First-principles data

Within r2SCAN meta-GGA, GaZn5Au6 (space group No. 65) is found to have an Au 5d partial density of states at the Fermi level per eV per Au atom of 0.059, a Zn 3d partial density of states at the Fermi level per eV per Zn atom of 0.005, a Ga 4s partial density of states at the Fermi level per eV per Ga atom of 0.12 and a Ga 4p partial density of states at the Fermi level per eV per Ga atom of 0.33.
Within r2SCAN meta-GGA, SrPuO3 (space group Imma) is found to have a magnetic moment per atom of 0.0 μ_B/atom.
C14H11O4Rb (space group C2/c) was studied in r2SCAN+rVV10 shifted to the HSE06 gap, where its direct optical absorption onset E_onset at 1 μm⁻¹ equals 4.73 eV, its calculated offset of the absorption onset above the band gap equals 0.12 eV, its direct optical absorption onset E_onset at 10 μm⁻¹ equals 4.93 eV, its coefficient of direct absorption for 589 nm light equals 0.00 per μm and its limiting efficiency of a 0.5-micrometre-thick solar cell based on the direct absorption spectrum equals 0.0 %.
Zr2YCa3N6 (space group No. 12) was studied in r2SCAN meta-GGA, where its elastic tensor component C46 equals 3.0 GPa.
Within r2SCAN+rVV10, AuBaSbTe3 (space group No. 11) is found to have an electron effective mass along the b axis of 0.12 m0, an electron eff. mass (5° off the (100) normal) of 0.44 m0 and a me* (5° from [001]) of 2.8 m0.
Within r2SCAN+U, PuAgNaBr6 (space group No. 163) is found to have a band center ε_4p − E_VBM of occupied Br states of -1.78 eV.
Ti5Rh6In (space group P2/m) was studied in r2SCAN meta-GGA, where its electric field gradient Vzz at In equals -4.32 ×10²¹ V/m², its asymmetry parameter of the electric field gradient at In equals 0.61, its absolute value of eQV_zz/h at the indium nucleus equals 80.7 MHz and its highest-frequency In NQR line equals 13.0 MHz.
Within r2SCAN meta-GGA, NpCe3Na4S8 (space group No. 166) is found to have a closest Np–S contact distance of 2.83 Å, a closest Ce–S contact distance of 2.86 Å and a closest Na–S contact distance of 2.97 Å.
Al5Ru4Ni (space group No. 123) was studied in r2SCAN meta-GGA, where its electric field gradient Vzz at Ni equals -3.48 ×10²¹ V/m², its asymmetry parameter of the electric field gradient at Ni equals 0.00, its absolute value of eQV_zz/h at the nickel nucleus equals 13.6 MHz and its highest-frequency Ni NQR line equals 6.82 MHz.
Sn2Ag2Sr (space group No. 12) was studied in r2SCAN meta-GGA, where its ħω_p equals 5.40 eV, its root-mean-square Fermi velocity equals 9.46 ×10⁵ m/s, its ρλ equals 16.2 ×10⁻¹⁶ Ω m², its min. plasma freq. equals 4.83 eV, its maximum plasma energy ħω_p equals 6.37 eV and its figure of merit ρλ along the optimal transport axis equals 12.3 ×10⁻¹⁶ Ω m².
Within r2SCAN meta-GGA, In3TlS5 (space group No. 12) is found to have a shear modulus of 16.8 GPa, an E-modulus of 43.8 GPa, a Poisson's ratio (μ) of 0.31, a crystallographic density Dx of 5.38 g/cm³, a modulus of hydrostatic compression of 35.5 GPa and a Ranganathan–Ostoja-Starzewski anisotropy index of 1.4.
Pd3CaSi2 (space group No. 74) was studied in r2SCAN meta-GGA, where its formation energy equals -0.8 eV/atom.
NaBiI4O12 (space group No. 9) was studied in r2SCAN+rVV10, where its calculated smallest direct gap equals 3.58 eV and its calculated Eg^SOC equals 3.15 eV.
GdNaCs2P2 (space group No. 72) was studied in r2SCAN+rVV10, where its average volume per atom equals 33 Å3/atom.
Within r2SCAN+rVV10, RhSF (space group P3m1) is found to have a B/G ratio of 1.68, a longitudinal wave velocity of 4.29 km s⁻¹, a shear-wave speed cs of 2.47 km s⁻¹, a mean sound velocity vm of 2.74 km s⁻¹, a TD of 332 K and a glass limit of κ_lat of 0.85 W m⁻¹ K⁻¹.
NbO5P (space group No. 62) was studied in r2SCAN meta-GGA, where its mean Nb Bader volume equals 9.1 Å³, its mean P Bader volume equals 2.7 Å³ and its mean O Bader volume equals 15.9 Å³.